Computed values

According to r2SCAN on r2SCAN+rVV10 geometries, a surface Cu atom (bonded to 9 Cu, and to Cl of the adsorbate; level with the adsorbate-free surface's top heavy atom; one of 9 alike) beside reacted SbCl3 (split into Sb (on Cu) and 3 × Cl (on Cu)) on uncovered (111) face of copper (adsorption density 1.14 nm⁻²) (remark: other products may be lower) has a ground-state Bader charge of Cu of 0.14 e, a Bader charge of Cu with the core hole (hole charge included) of 0.64 e and an initial-state Cu 2p3/2 CLS range over like atoms (max − min) of 0.11 eV.